Rh$_3$Ga (111) (Pm$\bar{3}$m, cubic), 13.1 Å thick film; PBEsol+DMFT; largest persistent d-electron local moment in the paramagnet: 0.192 μB; largest equal-time local magnetic moment of any d shell: 1.274 μB; QP mass enhancement: 1.227
ZrNbNO$_3$ (100) (P2$_1$, monoclinic), 14.9 Å thick film; HSE06; calculated bandgap: 3.85 eV
CrPd2Au (P4/mmm), W substituting for Cr, 1 in 8; r2SCAN; cell length a: 4.002 angstrom; c lattice constant: 3.858 angstrom; average of the 12 shortest interatomic distances from the doping site: 2.757 angstrom; volume change per atom: 0.091 %
Ca$_6$SeTe$_5$ (C2/m, monoclinic); PBEsol (remark: doubtful); electron effective mass: 0.34 m_e
Ti3Ru (Immm), (010) surface, 13.3 Å film; r²SCAN+SOC; calculated bandgap: 0.00 eV
Ta3Cu2Al3 (P3m1), (11-20) surface, 10.9 Å film; r2SCAN; work function φ: 4.41 eV
In3Au2Sb2P3 (Cm); PBEsol; atomic volume: 21.4 Å^3/atom
Hf$_3$S$_2$Se$_2$Te$_2$ (C2, monoclinic), neutral hafnium vacancy (V$_{\mathrm{Hf}}$) (site 1 of 3), 27-atom supercell, referenced to the pure elements; rev-vdW-DF2 (remark: doubtful: the cell, or its vacuum, may be too small for this result); formation energy: 5.38 eV
ferropseudobrookite (ferrous dititanate); PBEsol; total magnetic moment per atom: 0.50 μ_B/atom
Mg$_3$PdAl$_3$Ge$_2$ (P$\bar{6}$2m, hexagonal), arsenic dopant on a germanium site (As$_{\mathrm{Ge}}$), 16.7% As-doped; HSE06; DOS within ~0.4 eV of E$_F$: 0.143 states/eV per atom
NiAu2Sb6 (P-31m), (11-20) surface, 13.6 Å film; HSE06; calculated bandgap: 0.00 eV
MgIr$_3$ (I4/mmm, tetragonal), neutral magnesium vacancy (V$_{\mathrm{Mg}}$), 32-atom simulation cell, Ir-rich chemical potentials; PET-OMat-S (machine-learned potential); formation energy: 1.80 eV
V (vanadium metal) (Im$\bar{3}$m, cubic); PBEsol; DOS within ~0.2 eV of E$_F$: 1.738 states/eV per atom; Fermi-surface average of v$_F$: 4.076 10⁵ m/s
CaPt$_2$AlSi (P4/nmm, tetragonal), neutral platinum vacancy (V$_{\mathrm{Pt}}$) (4-fold site), 30-atom supercell, referenced to the pure elements; r²SCAN+SOC (remark: doubtful: it includes the strain energy of another functional's geometry); formation energy: 1.83 eV
β-sodium metagallate (010), 10.8 Å thick film; r²SCAN+rVV10; calculated lowest direct band-gap energy E$_{dir}$: 2.935 eV
chalcopyrite cadmium silicon diphosphide, germanium dopant on a cadmium site (Ge$_{\mathrm{Cd}}$), on 1 of 10 sublattice sites; HSE06; cell length a: 5.722 angstrom; c lattice constant: 10.40 angstrom; average of the 4 shortest interatomic distances from the doping site: 2.598 angstrom; volume change per atom: 0.207 %
ZrIBr (Cm, monoclinic); r²SCAN+D3(BJ); Voigt–Reuss–Hill shear modulus: 16.07 GPa; VRH Young's modulus: 39.76 GPa; VRH Poisson's ratio: 0.237
CdSbSe$_2$I (C2/m, monoclinic); HSE06; cell length a: 13.78 angstrom; cell length b: 4.120 angstrom; c lattice constant: 10.51 angstrom; mass density: 5.779 g/cm³; average distance from each atom to its closest neighbor: 2.731 angstrom; cell angle beta (conventional cell): 91.46 degrees
Pd2NiGe4 (R-3m); r2SCAN; atomic volume: 16.4 Å^3/atom
CuAu$_3$InSb (R3m, rhombohedral); PBEsol (remark: doubtful: the cell and its end members may not have kept one structure); E$_{mix}$ (ref. Cu$_4$InSb and Au$_4$InSb, both F$\bar{4}$3m): -21.48 meV per atom
Sr$_5$Pd$_2$In (Fmmm, orthorhombic), barium dopant on a strontium site (Ba$_{\mathrm{Sr}}$) (3-fold site), on 1 of 20 sublattice sites; r²SCAN+SOC; DOS within ~0.4 eV of E$_F$: 0.517 states/eV per atom
Ba2SnSiS6 (C2); PBEsol; formation enthalpy: -1.23 eV/atom
Cd$_5$HgSe$_6$ (P31m, trigonal), gold dopant on a cadmium site (Au$_{\mathrm{Cd}}$) (site 2 of 2), on 1 of 15 sublattice sites; PBEsol; cell length a: 7.446 angstrom; c lattice constant: 7.042 angstrom; average of the 4 shortest interatomic distances from the doping site: 2.560 angstrom; volume change per atom: -0.710 %
TiRhPtPd (P$\bar{1}$, triclinic); PBEsol; Debye characteristic temperature from elastic data: 417.4 K
L12 FePt$_3$, scandium dopant on a platinum site (Sc$_{\mathrm{Pt}}$), on 1 of 24 sublattice sites; BEEF-vdW (remark: not the ground state; doubtful); cell spin magnetic moment: 32.44 μB
Mg2ZnO3 (P4/nmm), (001) surface, 12.7 Å film; HSE06; specific surface energy: 0.64 J/m^2
Ba$_2$AuP (R3m, rhombohedral), sulfur dopant on a phosphorus site (S$_{\mathrm{P}}$), on 1 of 7 sublattice sites; HSE06; calculated widest gap in the density of states around E$_F$: 1.012 eV; cell spin magnetic moment: 1 μB; largest single-site spin moment (m$_{max}$): 0.015 μB
ordered Ag$_2$Al$_{0.5}$Ga$_{0.5}$ (P321, trigonal); HSE12s (remark: doubtful: it includes the strain energy of another functional's geometry); E$_{mix}$ (ref. Ag$_2$Al and Ag$_2$Ga, both P$\bar{6}$2m): 0.628 meV per atom
FeCo$_3$Pd$_3$ (010) (Imm2, orthorhombic), 5.3 Å thick film; HSE06 (remark: doubtful: the run may have ended in a false, metastable or unconverged electronic or spin state); DOS within ~0.2 eV of E$_F$: 0.299 states/eV per atom; DOS spin polarization near E$_F$: -18.42 %; largest single-site spin moment (m$_{max}$): 3.399 μB
Li$_2$NbO$_3$ (010) (C2/m, monoclinic), 8.8 Å thick film; r²SCAN+D3(BJ)-ATM; ionization potential (IP): 4.27 eV
ZrSn$_3$S$_7$Se (P3m1, trigonal), neutral native sulfur interstitial (S$_{\mathrm{i}}$), 36-atom supercell, referenced to the pure elements; PET-MAD-S 1.6+D3(BJ) (machine-learned potential); formation energy: 1.25 eV
Mg$_3$Y$_3$Zn$_2$Al (P$\bar{6}$2m, hexagonal); LDA; DOS within ~0.2 eV of E$_F$: 0.578 states/eV per atom